First-principles data

* AuBa (space group No. 166), same cell size and shape as BaIr: PBEsol (remark: doubtful) lowest optical phonon at the zone centre (negative if imaginary) 50.78 cm⁻¹
* CsRbH2S2 (space group Pm): PET-OMat-S (machine-learned potential) lowest optical phonon at the zone centre (negative if imaginary) 34.46 cm⁻¹
* Sc<sub>2</sub>Ba<sub>3</sub>O<sub>6</sub> (space group No. 139): PBEsol lowest optical phonon at the zone centre (negative if imaginary) 67.57 cm⁻¹, mean electronic relative permittivity 4.383, mean lattice thermal conductivity at 300 K 3.833 W/(m K), lattice thermal conductivity across the c axis at 300 K 4.306 W/(m K), lattice thermal conductivity along the c axis at 300 K 2.886 W/(m K), mean lattice thermal conductivity at 300 K with a single isotope of each element 3.838 W/(m K)
* Pb<sub>3</sub>Si<sub>2</sub>C<sub>3</sub> (space group No. 42): PBEsol lowest optical phonon at the zone centre (negative if imaginary) -152.0 cm⁻¹
* Bi<sub>2</sub>Mn<sub>2</sub>Ba (space group No. 139), P = 0.5 GPa: SevenNet-0 (machine-learned potential) (remark: doubtful: it relaxed to a cell whose proportions differ from the given one's by over 8%) lowest optical phonon at the zone centre (negative if imaginary) 43.11 cm⁻¹
* Ni<sub>2</sub>PdGe<sub>4</sub> (space group No. 166): PET-OMat-S (machine-learned potential) lowest optical phonon at the zone centre (negative if imaginary) 86.61 cm⁻¹
* AlGaSc<sub>2</sub>N<sub>4</sub> (space group No. 123), P = 3 GPa: PBEsol lowest optical phonon at the zone centre (negative if imaginary) 125.1 cm⁻¹
* Sc2HfN (space group Immm), +1.2% biaxial strain in the (001) plane: PBEsol lowest optical phonon at the zone centre (negative if imaginary) 151.6 cm⁻¹
* TiSi<sub>3</sub>C<sub>4</sub> (space group No. 160), P = 8 GPa: r2SCAN lowest optical phonon at the zone centre (negative if imaginary) 110.5 cm⁻¹, mean lattice thermal conductivity at 300 K 147.9 W/(m K), lattice thermal conductivity across the c axis at 300 K 199.1 W/(m K), mean lattice thermal conductivity at 300 K with a single isotope of each element 171.4 W/(m K)
* ZnHgBeSe<sub>3</sub> (space group No. 44), same cell size and shape as BeHgZnS<sub>3</sub>: PET-OMat-S (machine-learned potential) lowest optical phonon at the zone centre (negative if imaginary) -37.29 cm⁻¹
* wurtzite ZnTe (space group P63mc), +2.4% biaxial strain in the (10-10) plane, other dimensions held: PBEsol lowest optical phonon at the zone centre (negative if imaginary) 42.87 cm⁻¹
* HgCd<sub>2</sub>STe<sub>2</sub> (space group No. 44): PET-MAD-S 1.6 (machine-learned potential) lowest optical phonon at the zone centre (negative if imaginary) 11.30 cm⁻¹, mean lattice thermal conductivity at 300 K 1.147 W/(m K), mean lattice thermal conductivity at 300 K with a single isotope of each element 1.154 W/(m K)
* KVI3 (space group No. 194): B3LYP (remark: not the ground state) lowest optical phonon at the zone centre (negative if imaginary) -33.73 cm⁻¹
* Ni<sub>2</sub>Sc<sub>2</sub>Si (space group No. 71), (001) plane strained biaxially by -0.75%: SevenNet-l3i5 (machine-learned potential) lowest optical phonon at the zone centre (negative if imaginary) 128.2 cm⁻¹
* AgLaMg<sub>2</sub> (space group No. 216): PBEsol lowest optical phonon at the zone centre (negative if imaginary) 91.03 cm⁻¹, electron-phonon coupling constant λ 0.195, electrons' mean free path at 300 K 11.08 nm
* MgBe<sub>4</sub>Se<sub>4</sub>Te (space group No. 44): r2SCAN lowest optical phonon at the zone centre (negative if imaginary) 54.85 cm⁻¹